Calculated properties

Q: What does DFT (LDA) give for Hf4TeSe3 in #5 (remark: doubtful: it includes the strain energy of another functional's geometry)?
A: The E_mix (ref. HfSe and HfTe, both I41md) is 41.57 meV per atom.